Computed values

CuH2K (space group C2/m, No. 12), (110) slab, 16.6 Å film | DFT-r2SCAN | ionization potential: 3.1 eV
LaO2 (space group Amm2, No. 38), (010) slab, 7.4 Å film | DFT-r2SCAN | ionization potential: 4.1 eV
Al3As2GaP2 (space group P3m1, No. 156), As_{P}^0 (next to 4 Al), 32-atom cell | DFT-r2SCAN | mean outward shift of the defect site's first shell of neighbours: 0.051 Å | largest shift of a host atom: 0.062 Å
Ta3As (space group P1), neutral As vacancy, 32-atom cell | DFT-r2SCAN | density of states within about 0.4 eV of the Fermi level: 0.608 states/eV per atom